Calculations on interstitial Au in wurtzite GaN (P63mc) (charge +2, spin 1/2, about Cs symmetry, nucleus: Ga with 4 N at 1.95 to 1.98 Å, 2.75 Å from the atom with the most spin) with DD-PBE0 on HSE06 geometries (remark: the isotropic part lacks core polarization) yield an A_iso(⁶⁹Ga) of -14.3 MHz and a dipolar hyperfine coupling T(⁶⁹Ga) (A∥ = A_iso + 2T) of 0.61 MHz.
With r2SCAN on HSE06 geometries, we obtain for the complex formed by O substituting for As and interstitial H (O_As–H_i) in zinc-blende GaAs (charge +1, spin 1/2, about Cs symmetry, nucleus: Ga with 4 As at 2.45 Å, 3.93 Å from the atom with the most spin, mean of 2 alike) (remark: this charge is never the stable one; the isotropic part lacks core polarization; in a test radical the isotropic part was over 25% off the all-electron value) an A_iso(⁶⁹Ga) of 77.4 MHz and a dipolar hyperfine coupling T(⁶⁹Ga) (A∥ = A_iso + 2T) of 6.07 MHz.
With HSE06, we obtain for the complex formed by Sn substituting for Ga and a Ga-site vacancy (Sn_Ga–V_Ga) in beta-Ga2O3 (C2/m) (charge -1, spin 1/2, on the Ga site with 4 O at a mean 1.84 Å and the Ga site with 4 O at a mean 1.84 Å, about Cs symmetry, nucleus: Ga with 4 O at 1.83 to 1.86 Å, 4.28 Å from the atom with the most spin) (remark: this charge is never the stable one; the isotropic part lacks core polarization) an A_iso(⁶⁹Ga) of -4.43 MHz and a dipolar hyperfine coupling T(⁶⁹Ga) (A∥ = A_iso + 2T) of 0.29 MHz.
With DD-PBE0 on HSE06 geometries, we obtain for the complex formed by Te substituting for P and interstitial H (Te_P–H_i) in 3C-GaP (charge +1, spin 1/2, about Cs symmetry, nucleus: Ga with 4 P at 2.34 to 2.38 Å and 1 H at 2.56 Å, 3.92 Å from the atom with the most spin, mean of 2 alike) (remark: this charge is never the stable one; the isotropic part lacks core polarization) an A_iso(⁶⁹Ga) of 234 MHz and a dipolar hyperfine coupling T(⁶⁹Ga) (A∥ = A_iso + 2T) of 8.38 MHz.